Simulation summary

Calculations on the reaction of MoCl5 with SiH4 to form Mo(SiH3)Cl4 and HCl in the gas phase with ωB97M-V//ωB97X-D3(BJ) (ωB97X-V for some structures) (remark: not checked against measurements) yield a 298 K activation enthalpy for the doublet channel measured from the separated-reactant asymptote of 79.8 kJ/mol.